Calculated properties

formula & symmetry & case & method & remark & result & experiment \\
\hline
Ca2In2Se5 & P-3m1 & - & HSE06+D3 & - & density 4.525 g/cm³; mean distance to the nearest neighbour 2.664 Å; lattice constant a 4.183 Å; lattice constant c 17.06 Å; mean distance from the In site to its 4 nearest neighbours 2.621 Å & - \\
MoGe & Pm-3m & in the unit cell of MoSi & HSE06 & - & density of states within about 0.2 eV of the Fermi level 0.901 states/eV per atom & - \\
AlV3O6 & R3 & - & PBEsol & not the ground state & formation energy -2.46 eV per atom & - \\
GaIrV & I4mm & - & PBEsol & - & resistivity at 300 K 34.5 μΩ cm & - \\
Sr2HfSe4 & Pbam & - & PBEsol & - & hole mass (harmonic mean over directions) 0.422 m_e; shear modulus (Hill average) 25.65 GPa; Young's modulus (Hill average) 65.29 GPa; Poisson's ratio (Hill average) 0.273; longitudinal speed of sound in a polycrystal 3.755 km/s & - \\
GaAgV2 & P4/mmm & - & PBEsol & - & formation energy 0.04 eV per atom & - \\
rock-salt PbTe & Fm-3m & +2.4% uniaxial strain along [111] & DD-RSH-CAM & - & calculated band gap 0.84 eV & unstrained PbTe (Fm-3m): band gap 0.31 eV (direct) \\
Al3Ni2Ru & P4/mmm & - & HSE06 & - & density of states within about 0.2 eV of the Fermi level 0.219 states/eV per atom & - \\
AuMoZr2 & P4/mmm & - & PBEsol & - & volume 18.6 Å³ per atom & - \\
Zn3Be2SSe4 & R3m & pressure: 4 GPa & r2SCAN+rVV10 & - & volume 18.7 Å³ per atom & - \\
ZnFeLa2O6 & R-3 & pressure: 15 GPa & CHGNet 0.3.0 (machine-learned potential) & - & volume 11.3 Å³ per atom & - \\
Li4AgNBr2 & R-3m & - & LDA & - & mean electron effective mass 0.23 electron masses & - \\